Calculated properties

rev-vdW-DF2 gives the reaction Rh(EtCp)(chd)* → Rh(cyclo[C(CHCH3)CHCHCHCH])(chd)* + H* on Rh(211) precovered with 7.9 O per nm² (1.78 nm² cell, chd: 1,3-cyclohexadiene) (remark: the layer rearranges into a higher form than its reference, and a lower one may exist) a C-H bond length in the transition state (breaking bond) of 1.49 Å, an imaginary frequency of the transition state (magnitude, rigid slab) of 917 cm^-1, a q_Bader(ads) at the TS of 0.53 e and a ΔZPE‡ (forward) of -0.15 eV. rev-vdW-DF2 gives the conversion of adsorbed CCCH2O and adsorbed oxygen into adsorbed CCCHO and adsorbed OH on Ir(100) a C-H bond length in the transition state (breaking bond) of 1.37 Å, a length of the forming H-O bond in the transition state of 1.24 Å, an imaginary frequency of the transition state (magnitude, rigid slab) of 1414 cm^-1, a q_Bader(ads) at the TS of -1.31 e and a ΔZPE‡ (forward) of -0.13 eV.